{"formula": "(0001) surface of β-Si3N4 bearing 6.0 F and 6.0 NH per nm²", "case": "one impact of a neutral 25 eV Ar atom, along the normal, straight-in line passing 0.15 Å from H (z = +0.7 Å) and 0.52 Å from N (z = −0.2 Å), z from the top, slab at 0 K, when the projectile feels its largest force", "xc": "r²SCAN molecular dynamics", "remark": "one trajectory, not a mean", "force on the projectile [eV/Å]": 17.9, "distance from the projectile to the nearest H atom [Å]": 1.57, "kinetic energy of the projectile [eV]": 8.09}
{"formula": "gas-phase e⁻ + ScCl3(OC4H8) → ScCl2(OC4H8) + Cl⁺ + 2 e⁻", "case": "thf: tetrahydrofuran", "xc": "r²SCAN-D4//ωB97X-D3(BJ)", "remark": "not checked against measurements", "thermochemical threshold energy at 0 K [eV]": 18.35}
{"formula": "the transition state of the gas-phase protolysis WH2Cp2 + PH3 → WH2(PH2)Cp + CpH", "case": "singlet path, step 1 of 2", "xc": "ωB97X-D3(BJ)", "magnitude of the imaginary frequency [cm-1]": 332, "W-H distance (additional bond between the two reactants) [Å]": 1.75, "W-H Mayer bond order (additional bond between the two reactants)": 0.54, "total Hirshfeld charge on the first reactant's atoms [e]": 0.10}
{"formula": "aqueous conversion of [Zr(C6H10NO4)(OH)(H2O)2] (capped octahedral, singlet, ligand bound by 2 alcohol O, 1 amine N and 1 carboxyl O) to [Zr(C6H10NO4)(OH)(H2O)] (octahedral, singlet, ligand bound by 2 alcohol O, 1 amine N and 1 carboxyl O)", "case": "balanced by liquid water; ligand, in any protonation state: bicinate", "xc": "PBE0-D3(BJ)/SMD//B3LYP-D4 with no outer waters", "remark": "not checked against measurements", "standard Gibbs energy change at 25 °C [kJ/mol]": -5.1}
{"formula": "Ga2O3 in the amorphous state", "case": "O atom (neighbours Ga at 1.77 Å (which has 4 O), Ga at 1.90 Å (5 O), Ga at 1.97 Å (6 O); 2.58 Å from the defect) at interstitial H (charge -1; as H on metal; nearest metals Ga at 1.6 Å, Ga at 2.0 Å, Ga at 3.1 Å, Ga at 3.6 Å and Ga at 3.6 Å)", "xc": "HSE06 ΔSCF on r²SCAN geometries", "remark": "not checked against measurements; a learned potential made the glass; usually not the lowest form at this charge; without the cell's charged background, about 0.2 eV higher per unit of positive charge", "core-level O 1s binding-energy shift (relative to its element's mean in the defect-free film) [eV]": -0.58}
{"formula": "GeS2 in the amorphous state", "case": "reaction Ge-S + H2S → Ge-SH + H-S of one molecule with one Ge-S bond, one bond chosen as representative, 2.22 Å long, coordination 4 S at the attacked Ge and 2 Ge at the leaving S, angle at that S 106°", "xc": "PBE0-D3(BJ) on r²SCAN+rVV10 geometries", "remark": "the same calculation in r2SCAN+rVV10 missed its lab check on reaction energies; a learned potential made the glass", "reaction energy (from the free gas and the empty glass, negative if favourable) [eV]": 0.09}
{"formula": "amorphous Si2N2O", "case": "reaction Si-N + HCl → Si-Cl + H-N of one molecule with one Si-N bond, at one 1.72 Å bond picked for a low transition state, with the attacked Si bonded to 1 O and 3 N, and the leaving N to 3 Si at angles of 87° and 122° to the bond, in the product", "xc": "r²SCAN+rVV10", "remark": "a learned potential made the glass; the attacked bond doesn't fully break", "Bader charge of the attacked Si [e]": 3.09, "Bader charge of the leaving N [e]": -2.00, "Bader charge of the molecule's Cl [e]": -0.75, "Bader charge of the transferred H [e]": 0.44}
{"formula": "amorphous SiO2 surface at a coverage of 4.1 Si-CH3 groups per nm²", "case": "reacted NO (turned into CH3NO (with CH3 from the slab, on Si)), adsorbed at a surface density of 0.69 × 10¹⁴ per cm²", "xc": "r²SCAN on r²SCAN+rVV10 geometries", "remark": "one small patch, and a learned potential made the glass; other products may be lower", "shift of the vacuum level by the adsorbate (relative to the adsorbate-free surface) [eV]": -0.05}
{"formula": "a-InGaZnO (In:Ga:Zn = 3:1:1)", "case": "H atom (of a hydroxyl; nearest O at 0.984 and 1.72 Å; its O has In at 2.12 Å (which has 6 O), In at 2.28 Å (5 O)) at interstitial H (charge -1; as a hydroxyl; nearest metals Ga at 2.4 Å, In at 2.5 Å, In at 2.6 Å, Ga at 2.9 Å and In at 3.1 Å)", "xc": "HSE06 on r²SCAN geometries", "remark": "such values missed their lab check, which had only other elements; a learned potential made the glass; it may ionize in a larger cell; metals trap two of the electrons, and in HSE06 such forms are almost never as stable as charge +1; includes a lasting rearrangement of the glass", "quadrupole coupling C_Q of ²H [MHz]": 0.232, "field-gradient asymmetry η": 0.11}
{"formula": "C", "sg": "Fd-3m", "case": "S on C's site next to interstitial C, charge +1, spin 1/2, about C1 symmetry, nucleus: C with 3 C at 1.43 to 1.53 Å and 1 S at 1.65 Å, 2.19 Å from the atom with the most spin", "xc": "HSE06", "isotropic ¹³C hyperfine coupling a [MHz]": 55.5, "axial ¹³C hyperfine coupling b (A∥ = a + 2b) [MHz]": 4.89, "net spin on the atom (in its Voronoi cell) [electrons]": 0.039, "net s spin on the atom (in its PAW sphere) [electrons]": 0.008, "net p spin on the atom (in its PAW sphere) [electrons]": 0.021}
{"formula": "the reactant complex of the gas-phase protolysis Cu(dmap)2 + CH3OH → Cu(CH3O)(dmap) + Hdmap", "case": "doublet; Hdmap: 1-dimethylamino-2-propanol, dmap: 1-dimethylamino-2-propoxide", "xc": "r²SCAN-D4//ωB97X-D3(BJ)", "remark": "not checked against measurements", "enthalpy at 298 K relative to the separated reactants [kJ/mol]": -49.4}
{"formula": "Cl dopant at the O site of amorphous In-Zn-O with cation ratio In:Zn = 5:1", "case": "site-averaged", "xc": "HSE06 (relaxed in HSE06)", "remark": "a learned potential made the glass; not checked against measurements; the sites that gave a value needn't be typical; some of the neutral vacancies are shallow in r2SCAN, and may ionise in a larger cell", "Fermi level, counted upwards from the conduction band minimum, at which the ion takes two electrons and parts into a neutral O vacancy and a distant ion (charge +1) [eV]": 1.15}
{"formula": "cubic rocksalt (B1) GaN with beryllium and hafnium substituting 12.5% and 12.5% of the cations, respectively", "case": "zero external stress, random alloy modelled by one Ga36Be6Hf6N48 SQS", "xc": "PBEsol", "remark": "the same calculation in r2SCAN+rVV10 missed its lab check", "energy relative to the wurtzite phase [meV per formula unit]": 588.0}
{"formula": "the reaction Al(C2H5)3Cl* → Al(C2H5)3* + Cl* on Al/Cu-terminated η2-CuAl(001) (axes b < c < a)", "xc": "RPBE//rev-vdW-DF2", "remark": "only an estimate, as no saddle converged", "activation barrier from the adsorbed reactant [eV]": 0.89}
{"formula": "zirconium diboride (ZrB2)", "sg": "P6/mmm, hexagonal", "case": "Ga diffusion by exchange with a vacancy, substitutional on the Zr site, paired with V_Zr", "xc": "r2SCAN", "Bader charge of Ga (in the lowest state) [e]": 0.61, "magnetic moment of Ga (in the lowest state) [μB]": 0, "relaxation volume (in the lowest state) [Å³]": -2.1, "shortest Ga-B distance (in the lowest state) [Å]": 2.07}
{"formula": "slab of GaN with SiO2-covered polar faces", "case": "Ga atom (bonded to 3 N at 1.93 to 1.99 Å and 1 O at 1.96 Å; bonded to the added O; 0.8 Å into the GaN from the interface at the Ga face (0001) of GaN) at a Ga dangling bond (backed by three N) with added O (charge -1; 0.2 Å into the GaN from the interface at the Ga face (0001) of GaN) in a stack", "xc": "r²SCAN ΔSCF on HSE06 geometries", "remark": "atoms' shifts narrowly missed their lab check; one small model of the interface", "core-level Ga 2p binding-energy shift (relative to the mean line inside the GaN without the defect) [eV]": -0.35}
{"formula": "reactant complex of the gas-phase abstraction Cu(acac)2 + O → Cu(CH3C(O)CHC(CH2)O)(acac) + OH", "case": "quartet; acac: acetylacetonate", "xc": "ωB97M-V//ωB97X-D3(BJ)", "remark": "not checked against measurements", "enthalpy at 298 K relative to the separated reactants [kJ/mol]": -9.6}
{"formula": "non-crystalline SiOCN with 11 atom % H (represented by Si40O40N18C10H14)", "case": "reaction Si-N + H2S → Si-SH + H-N of one molecule with one Si-N bond, one site chosen for a low TS energy: bond length 1.72 Å, Si under attack bound to 1 O and 3 N, departing N bound to 1 H and 2 Si at 116° and 116° from the bond", "xc": "PBE0-D3(BJ) on r²SCAN+rVV10 geometries", "remark": "the glass is a bond-switching model", "calculated gap of the cell at Γ (before the molecule comes) [eV]": 6.04, "calculated gap of the cell at Γ (with the molecule beside it, before it reacts) [eV]": 6.04}
{"formula": "CuAl2", "sg": "I4/mcm", "case": "V migration by the vacancy mechanism, on Al's site, paired with a vacancy of Al", "xc": "r2SCAN", "Bader charge of V (in the lowest state) [e]": 0.81, "magnetic moment of V (in the lowest state) [μB]": 2.37, "relaxation volume (in the lowest state) [Å³]": -10.2, "shortest V-Al distance (in the lowest state) [Å]": 2.79, "shortest V-Cu distance (in the lowest state) [Å]": 3.18}
{"formula": "dissociation of one N(CH3)2 ligand from adsorbed Al(N(CH3)2)3, giving Al(N(CH3)2)2* and N(CH3)2*, on Al-terminated RuAl(100) at an Cl precoverage of 5.0 nm⁻²", "case": "simulation cell of 1.61 nm² in the surface plane", "xc": "optB88-vdW//rev-vdW-DF2", "remark": "the same calculation in rev-vdW-DF2 missed its lab check on clean surfaces' barriers; the layer rearranges into a higher form than its reference, and a lower one may exist; it binds differently on the clean surface", "energy of the transition state less that on the clean surface, both relative to the gas [eV]": 0.14}
{"formula": "YPtGe2", "sg": "Immm, orthorhombic", "case": "r2SCAN-optimized geometry with lattice parameters a < b < c", "xc": "r²SCAN + Boltzmann transport with a constant mean free path", "remark": "not checked against measurements", "transverse orbital magnetoresistance Δρ/ρ (averaged over three axes, with field times mean free path at 100 T nm) [%]": 3.1, "transverse orbital magnetoresistance Δρ/ρ (averaged over three axes, with field times mean free path at 1000 T nm) [%]": 69, "longitudinal orbital magnetoresistance Δρ/ρ (averaged over three axes, with field times mean free path at 100 T nm) [%]": 1.5, "longitudinal orbital magnetoresistance Δρ/ρ (averaged over three axes, with field times mean free path at 1000 T nm) [%]": 25}
{"formula": "Se-substituted tetragonal ZrO2 (P42/nmc) with Se on 1.56% of the anion sites", "case": "unstrained Zr32O63Se supercell", "xc": "r²SCAN+rVV10", "mean Bader charge of Se [e]": -1.04}
{"formula": "vapor-phase ligand metathesis of SiH2I2 with BCl3 giving SiHClI2 and BHCl2", "xc": "transition-state theory with Eckart tunneling on PW6B95-D3(BJ)//ωB97X-D3(BJ)", "remark": "not checked against measurements", "log10 of the rate constant in cm³ molecule⁻¹ s⁻¹ (100 °C, high-pressure limit)": -26.9, "log10 of the rate constant in cm³ molecule⁻¹ s⁻¹ (200 °C, high-pressure limit)": -24.4, "log10 of the rate constant in cm³ molecule⁻¹ s⁻¹ (300 °C, high-pressure limit)": -22.8, "log10 of the rate constant in cm³ molecule⁻¹ s⁻¹ (400 °C, high-pressure limit)": -21.6}
{"formula": "amorphous In-Zn mixed oxide with a molar In-to-Zn ratio of 1:2", "case": "Zn atom (neighbours O at 1.88, 1.92, 2.03 and 2.06 Å; nearest metal Zn at 2.82 Å; 2.57 Å from the defect) at interstitial H (charge +1; as a hydroxyl; nearest metals Zn at 2.3 Å, Zn at 2.4 Å, In at 2.5 Å, Zn at 2.5 Å and Zn at 2.6 Å)", "xc": "HSE06 on r²SCAN geometries", "remark": "such values missed their lab check; a learned potential made the glass", "quadrupole coupling C_Q of ⁶⁷Zn [MHz]": -29.2, "field-gradient asymmetry η": 0.26}
{"formula": "aqueous cleavage of the Ge-Si bond of Ge(OH)-Si at a corner of a ten-atom cage cut from silicon and capped with H, as on a (111) face, with Si elsewhere (a cluster model of SiGe) by OH⁻", "case": "associative pathway, 3 additional explicit waters, etchant concentration 1 mol/L", "xc": "r²SCAN-D4/SMD//B3LYP-D4", "remark": "this method missed its lab check; ωB97M-V's barriers for Ge and SiGe are far above those from measured etch rates", "Gibbs energy barrier at 25 °C (largest rise from the reactants or any minimum reached first) [kJ/mol]": 82.8, "log10 of the Eyring rate per bond in s⁻¹ (25 °C, 1 mol/L of etchant)": -1.7}
{"formula": "RuF adsorbed on Ru/Si-terminated CsCl-type RuSi(110) precovered with 14.4 Ru per nm²", "case": "simulation cell of 0.97 nm² in the surface plane", "xc": "r²SCAN+rVV10//rev-vdW-DF2", "remark": "the same calculation in rev-vdW-DF2 missed its lab check on clean surfaces; the surface itself rearranges; the program warned about an electronic state", "formation energy (against Ru(s), HF(g) and H2(g)) [eV]": -1.26, "change in adsorption energy from the clean surface (positive if weaker) [eV]": -2.03}
{"formula": "a shorted capacitor of polar (Pca21) Hf0.5Zr0.5O2 (001) between Ti-ended TiN(111) electrodes", "case": "8 cation planes thick, ordered alloy, rock-salt TiN strained to fit the film, abrupt single-domain model, polarization counted from cubic fluorite, with 1/2 N added for each outermost cation at its top interface, polarized away from the top interface", "xc": "PBEsol on r²SCAN+rVV10 geometries", "remark": "the same calculation in HSE06 missed its lab check; the film became distorted at an interface", "electron barrier (interface that the polarization points toward) [eV]": 0.29}
{"formula": "attack of two HF molecules in water that cleaves the Si–O bond of Si(OSiH3)2(OH)-OH (a molecular model of SiO2)", "case": "3 additional explicit water molecules, 1 M preassociated etchant, associative pathway", "xc": "r²SCAN-D4/SMD//B3LYP-D4", "remark": "this method missed its lab check", "Gibbs energy of the reactant complex relative to the separated reactants (25 °C) [kJ/mol]": 18.2, "Gibbs energy of the first transition state relative to the separated reactants (Si-F forms and H transfer, 25 °C) [kJ/mol]": 54.9, "Gibbs energy of the first intermediate relative to the separated reactants (adduct, 25 °C) [kJ/mol]": 36.6, "Gibbs energy of the second intermediate relative to the separated reactants (adduct, 25 °C) [kJ/mol]": 25.3, "Gibbs energy of the third transition state relative to the separated reactants (Si-O breaks, 25 °C) [kJ/mol]": 35.9, "Gibbs energy of the product complex relative to the separated reactants (25 °C) [kJ/mol]": 1.8}
{"formula": "baddeleyite-type hafnium oxide", "case": "Li_i-La_Hf associate, charge +1, spin 1/2, about C1 symmetry, nucleus: Hf with 7 O at 2.01 to 2.21 Å, 2.21 Å from the atom with the most spin", "xc": "r²SCAN on HSE06 geometries", "remark": "the isotropic part lacks core polarization", "isotropic ¹⁷⁷Hf hyperfine coupling a [MHz]": -10.1, "axial ¹⁷⁷Hf hyperfine coupling b (A∥ = a + 2b) [MHz]": -0.40}
{"formula": "lanthanum at the [1-10] tilt Σ3 (112) symmetric coincidence-site-lattice grain boundary in BCC Mo", "case": "Γ = 1/0.73 atoms/nm²", "xc": "PBEsol", "remark": "only its sign in r2SCAN was checked against measurements", "Rice-Wang change in the work of separation per solute atom (negative if embrittling) (solute left where the cleavage finds it) [eV]": -4.07}
{"formula": "PZT 50/50 (Pb2ZrTiO6)", "sg": "R3m, rhombohedral", "case": "Nb_Pb defect, Wyckoff 3a site, 9-fold coordinated by O, mean neighbour distance 2.77 Å", "xc": "G₀W₀@r²SCAN + r²SCAN relaxation energies", "remark": "a lower state may be missing; less sure for a partly filled d or f shell; the host's gap is unsure; not converged with the cell's size; not checked against measurements", "transition level above valence band (+3/+2) [eV]": 2.81}
{"formula": "S vacancy near the interface of a-Al2O3 on ML MoS2", "case": "1.5 Å into the 2D MoS2 monolayer from interface 1, 3 Mo nearest neighbours", "xc": "HSE06+D3(BJ)", "remark": "one site in one model; a broken-symmetry spin state; this method missed its lab check", "vertical level above valence band of monolayer MoS2 (charge -1 to -2) [eV]": 2.31, "relaxation energy after the vertical transition (charge -1 to -2) [eV]": 0.26, "vertical level above valence band of monolayer MoS2 (charge -2 to -1) [eV]": 1.92, "relaxation energy after the vertical transition (charge -2 to -1) [eV]": 0.13, "mass-weighted displacement ΔQ between the charge states (-1/-2) [amu^½ Å]": 1.3}